With DFT (r2SCAN), we obtain for CrFe5Ir2N2 (No. 139) (remark: doubtful: the cell and its end members may not have kept one structure) a ΔE_mix vs. Pm-3m Cr3IrN and Pm-3m Fe3IrN of -46.13 meV/atom.
Calculations on Cr3Fe3Ir2N2 (No. 69) with r2SCAN+rVV10 (remark: doubtful: the cell and its end members may not have kept one structure) yield a ΔE_mix vs. Pm-3m Cr3IrN and Pm-3m Fe3IrN of 28.81 meV/atom.